We ran r2SCAN+rVV10 on trigonal SiO2(10-10) on bcc Mo(110) (remark: an idealized interface; this method failed its lab check) and found that its inverse interfacial capacitance density at fixed ionic positions is -2.6 m²/F and its ΔEOT (frozen ions) is -0.9 Å.

We ran r2SCAN+rVV10 on perovskite YScO3(100) on fcc Pd(110) (remark: an idealized interface; this method failed its lab check) and found that its inverse interfacial capacitance density at fixed ionic positions is 0.1 m²/F and its ΔEOT (frozen ions) is 0.0 Å.

We ran r2SCAN+rVV10 on P42/mnm TiO2(101) on Fm-3m Pd(111) (remark: carriers leaked into the film; an idealized interface; this method failed its lab check) and found that its inverse interfacial capacitance density at fixed ionic positions is -1.4 m²/F and its ΔEOT (frozen ions) is -0.5 Å.

When trigonal Si3N4(10-10) on bcc Mo(110) is calculated with r2SCAN+rVV10 (remark: an idealized interface; this method failed its lab check), the inverse interfacial capacitance density at fixed ionic positions is -1.5 m²/F and the ΔEOT (frozen ions) is -0.5 Å.

We ran r2SCAN+rVV10 on Fd-3m La2Hf2O7(110) on Fm-3m Pt(110) (remark: an idealized interface; this method failed its lab check) and found that its inverse interfacial capacitance density at fixed ionic positions is 3.5 m²/F and its ΔEOT (frozen ions) is 1.2 Å.

We ran r2SCAN+rVV10 on hexagonal AlN(11-20) on fcc Pd(111) (remark: an idealized interface; this method failed its lab check) and found that its inverse interfacial capacitance density at fixed ionic positions is -1.7 m²/F and its ΔEOT (frozen ions) is -0.6 Å.

We ran r2SCAN+rVV10 on trigonal SiO2(10-10) on fcc Pd(111) (remark: an idealized interface; this method failed its lab check) and found that its inverse interfacial capacitance density at fixed ionic positions is -3.5 m²/F and its ΔEOT (frozen ions) is -1.2 Å.

When TiO2(101) (P42/mnm) on fcc Pt(111), which rearranged is calculated with r2SCAN+rVV10 (remark: an idealized interface; this method failed its lab check), the inverse interfacial capacitance density at fixed ionic positions is -0.9 m²/F and the ΔEOT (frozen ions) is -0.3 Å.

When tetragonal BiOCl(001) on rutile RuO2(110) is calculated with r2SCAN+rVV10 (remark: an idealized interface; this method failed its lab check), the inverse interfacial capacitance density at fixed ionic positions is 3.7 m²/F and the ΔEOT (frozen ions) is 1.3 Å.

When cubic SrTiO3(110) (distorted by relaxation) on WS2 monolayer is calculated with r2SCAN+rVV10 (remark: an idealized interface; this method failed its lab check), the inverse interfacial capacitance density at fixed ionic positions is 9.7 m²/F and the ΔEOT (frozen ions) is 3.3 Å.

When tetragonal TeO2(110) on cubic CoSi2(111), which rearranged is calculated with r2SCAN+rVV10 (remark: an idealized interface; this method failed its lab check), the inverse interfacial capacitance density at fixed ionic positions is 2.5 m²/F and the ΔEOT (frozen ions) is 0.9 Å.

When monoclinic HfZrO4(10-2) on fcc Al(111) is calculated with r2SCAN+rVV10 (remark: an idealized interface; this method failed its lab check), the inverse interfacial capacitance density at fixed ionic positions is 0.7 m²/F and the ΔEOT (frozen ions) is 0.2 Å.

We ran r2SCAN+rVV10 on Pnma SrZrO3(010) on I41/amd Mo2N(001) (remark: an idealized interface; this method failed its lab check) and found that its inverse interfacial capacitance density at fixed ionic positions is -1.9 m²/F and its ΔEOT (frozen ions) is -0.7 Å.